Calculated properties

amorphous In-Ga-Zn oxide (In:Ga:Zn = 3:1:1), O atom (bonded to 2 In and 1 Ga; 2.95 Å from the defect) at interstitial H (charge -1; as H on metal; nearest metals In at 1.8 Å, In at 2.3 Å, In at 2.7 Å, In at 3.0 Å and Ga at 3.2 Å) by LAK on r²SCAN geometries (remark: such values missed their lab check; a learned potential made the glass; usually not the lowest form at this charge) => oxygen-17 quadrupolar coupling C_Q 2.71 MHz
amorphous In-Ga oxide (In:Ga = 3:1), O atom (bonded to 4 In; 3.83 Å from the defect) at interstitial H (charge +1; as a hydroxyl; nearest metals In at 2.7 Å, In at 2.7 Å, In at 2.8 Å, Ga at 3.1 Å and In at 3.5 Å) by DFT (r2SCAN) (remark: such values missed their lab check; a learned potential made the glass) => oxygen-17 quadrupolar coupling C_Q 3.24 MHz, η (EFG) 0.77